DFT results

BaMnSO2 (space group P4/mmm) / PET-OMat-S (machine-learned potential) / bulk modulus B: 68 GPa
α-tungsten trioxide (space group P4/nmm) / PET-OMat-S (machine-learned potential) (remark: doubtful) / bulk modulus B: 215 GPa [measured: WO3 (P21/c): bulk modulus = 27 GPa]
PtPbCSn (space group P3m1) / MACE-MPA-0 (machine-learned potential) / bulk modulus B: 64 GPa
Na3SbS3 (space group R3c) / PET-OMAD-S (machine-learned potential) / bulk modulus B: 26 GPa
GaAl2BN4 (space group P1) / PET-MAD-S 1.6 (machine-learned potential) (remark: doubtful: the cells may differ in a second way, such as a distortion that only some of them made, so their differences needn't come from the stated change) / bulk modulus B: 198 GPa
PbGe7 (space group P3m1) / GFN1-xTB (tight binding) / bulk modulus B: 62 GPa
WTaTe4 (space group P-6m2) / rev-vdW-DF2 / bulk modulus B: 39 GPa
B3 zinc oxide / SCAN / bulk modulus B: 159 GPa [measured: ZnO (P63mc): bulk modulus = 139.4 GPa (adiabatic)]